Simulation summary

HSE06 hybrid DFT run on V_Si near the interface of 4H-SiC with SiO2 on both polar c-plane faces, C-coordinated site (CN = 4) in 4H-SiC, d = 3.8 Å from interface 2, (000-1) C face in contact with SiO2 (remark: one site in one model; the defect moves or rebonds away from this site; this method missed its lab check) finished: thermodynamic charge-state transition energy (+2/+1) measured from the valence band top of 4H-SiC = 1.24 eV, E_CBM − ε(+2/+1) in 4H-SiC = 1.90 eV, thermodynamic charge-state transition energy (+2/+1) measured from the valence band top of amorphous SiO2 = 3.64 eV, (+2/+1) charge transition level below the CBM of amorphous SiO2 = 3.83 eV, thermodynamic charge-state transition energy (+1/0) measured from the valence band top of 4H-SiC = 1.98 eV, E_CBM − ε(+1/0) in 4H-SiC = 1.15 eV